Computed values

Sn substituting for In in PdZnIn4 in P4/mmm (1 in 16) was studied in r²SCAN+SOC (remark: doubtful: it includes the strain energy of another functional's geometry), where its substitution energy equals 0.20 eV.
Al substituting for Cd (site 3 of 6) in Cd6ZnSTe6 in P1 (1 in 12) was studied in vdW-DF2 (remark: doubtful: it includes the strain energy of another functional's geometry), where its substitution energy equals 0.08 eV.
The W_{Si} defect in orthorhombic SiS2 in Ibam, orthorhombic (1 in 16) was studied in HSE06 (remark: doubtful: it includes the strain energy of another functional's geometry), where its substitution energy equals 2.77 eV.
The Cd_{Ru} defect in NbRu2Al intermetallic in Fm-3m, cubic (1 in 16) was studied in GGA-PBEsol, where its substitution energy equals 2.85 eV.
Within SevenNet-0 (machine-learned potential), Rb substituting for Cs in CsCaHF2 in P4/mmm (1 in 8) is found to have a substitution energy of 0.03 eV.
Cu substituting for Pd in δ-Pd2Al3 in P-3m1 (1 in 18) was studied in GGA-PBEsol, where its substitution energy equals 1.37 eV.
Within r²SCAN, Te substituting for S (site 3 of 3) in Cd5ZnS5Se in R3 (1 in 10) is found to have a substitution energy of 0.83 eV.
Within r²SCAN+SOC, a vanadium-for-Ti substitution in zirconium titanium carbide (Zr2TiC3) in I4/mmm, tetragonal (1 in 5) is found to have a substitution energy of 1.33 eV.
Within r²SCAN+D3(BJ)-ATM, the Si_{As} defect (next to 1 Al and 3 Ga) in Ga2Al2N3As in P1, triclinic (1 in 4) (remark: doubtful: it includes the strain energy of another functional's geometry) is found to have a substitution energy of 0.94 eV.
Within r²SCAN, the As_{Al} defect (next to 9 Al and 3 Mn) in Mn5Al8 intermetallic in R3m, rhombohedral (1 in 16) (remark: doubtful: it includes the strain energy of another functional's geometry) is found to have a substitution energy of 0.97 eV.
Within LDA, the C_{P} defect (site 3 of 3) in InAl3P3As in Pmm2, orthorhombic (1 in 12) is found to have a substitution energy of 2.71 eV.
Within PET-OMAD-S (machine-learned potential), the Si_{C} defect (site 3 of 3) in Cu2C3S3 in P-1, triclinic (1 in 12) is found to have a substitution energy of 0.70 eV.